Simulation summary

Compound & Case & Theory & Remark & Reaction energy from isolated reactants to isolated products [eV] \\
\hline
an As dangling bond (backed by two Ga and one Al) near the interface of Al2O3 on As-terminated GaAs(001) & 1.0 Å into the GaAs from interface 2, the lower As-terminated (001) face of GaAs against Al2O3, total charge 0, reaction: As-H + HF → As-F + H2 & RPBE & one path at one site in one model; an end point may not be fully relaxed; not checked against measurements & -0.13 \\
threefold-coordinated Si with back bonds to one Ge, one O and one Si near the interface of HfO₂/SiO₂ on Si-strained Si₀.₅Ge₀.₅(001) & 0.7 Å into the Si0.5Ge0.5 from interface 1, the upper (001) face of Si0.5Ge0.5 against SiO2, total charge 0, reaction: Si• + H2 → Si-H + H & r2SCAN+rVV10 & one path at one site in one model; the same calculation in HSE06 missed its lab check & 1.09 \\
Si₄O₅N₂/Si(001) & Si dangling bond (backed by three Si, a centre of the Pb family) near the interface, 0.9 Å into the Si from interface 1, total charge 0, reaction: Si• + H2 → Si-H + H & RPBE & one path at one site in one model; the same calculation in HSE06 missed its lab check & 1.55 \\
As_2O≡Ga• defect near the interface of Al₂O₃ on cation-ended In₀.₅Ga₀.₅As(001) & 0.5 Å into the In0.5Ga0.5As from interface 1, the upper cation-terminated (001) face of In0.5Ga0.5As against Al2O3, total charge 0, reaction: Ga• + HF → Ga-F + H & HSE06 & one path at one site in one model; an end point may not be fully relaxed; not checked against measurements & 0.71 \\
near-interface Ge dangling bond with three Ge back-bonds at SiO₂/Ge(001) & 0.7 Å into the Ge from interface 1, total charge 0, reaction: Ge• + HCl → Ge-Cl + H & HSE06 & one path at one site in one model; an end point may not be fully relaxed; not checked against measurements & 1.62 \\
Si_db (back-bonded to two Si and one Ge) in the vicinity of the interface of a nitrided SiO₂ film on Si₀.₇₅Ge₀.₂₅(110) pseudomorphic to Si & 0.9 Å into the Si0.75Ge0.25 from interface 2, total charge 0, reaction: Si• + H2 → Si-H + H & LC-ωPBE & one path at one site in one model; the same calculation in HSE06 missed its lab check & 0.96 \\
near-interface Ge dangling bond with three Ge back-bonds at GeO₂/Ge(001) & 1.5 Å into the Ge from interface 2, total charge 0, reaction: Ge• + HF → Ge-F + H & r2SCAN & one path at one site in one model; not checked against measurements & 1.71 \\
a Si dangling bond (backed by three C) near the interface of Al2O3 on 4H-SiC(0001) & 0.8 Å into the 4H-SiC from interface 1, the Si face, (0001), of 4H-SiC against Al2O3, total charge 0, reaction: Si• + HCl → Si-Cl + H & LC-ωPBE & one path at one site in one model; not checked against measurements & 0.13 \\